1. bare cubic TaN(100), distorted, Si atom (bonded to H and 3 N, and to N of the surface) of intact adsorbed SiH(NMe2)3, coverage 0.65 per nm²: r²SCAN on r²SCAN+rVV10 geometries (remark: the thin slab distorts; the surface is metastable, as it has a lower form) Si Bader charge (ground state) 2.88 e, Bader charge on core-ionised Si, counting the hole's positive charge 2.23 e, Bader electron gain ΔN of the adsorbate in response to core ionization (overestimates the transferred charge) 0.90
2. wurtzite gallium(III) nitride, W(Ga), charge +2, spin 1/2, about Cs symmetry, nucleus: Ga with 4 N at 1.92 to 2.01 Å, 3.23 Å from the atom with the most spin: r²SCAN on HSE06 geometries (remark: the isotropic part lacks core polarization; in a test radical the isotropic part was over 25% off the all-electron value) isotropic hyperfine parameter a(⁶⁹Ga) 158 MHz, dipolar hyperfine coupling T(⁶⁹Ga) (A∥ = A_iso + 2T) 7.25 MHz
3. pristine cobalt (0001) substrate, Mo atom (in Cl2Mo; bonded to 2 Cl, and to 4 Co of the surface) of the adsorbed product of the step MoCl3* → MoCl2* + Cl* (earlier: MoCl5 dissociates at its bond to Cl, then the fragment gives Cl to the face), areal coverage of 1.19 per square nanometer: r²SCAN on r²SCAN+rVV10 geometries (remark: the product may have lower forms; may include a change of magnetic state) Bader charge on core-ionised Mo, counting the hole's positive charge 0.59 e, spin magnetic moment localised on the molybdenum site with the core-level vacancy present 1.40 μ_B, Bader electron gain ΔN of the adsorbate in response to core ionization (overestimates the transferred charge) 1.30
4. Nb(110) slab, initially bare, with N surface coverage of 1.1 atoms per square nanometre, reaction 1/2 N2(g) → N(surface), 0.92 nm² supercell: rev-vdW-DF2//r²SCAN+rVV10 (remark: r2SCAN+rVV10 missed its lab check) mean ΔE_rxn from zero up to this coverage -2.87 eV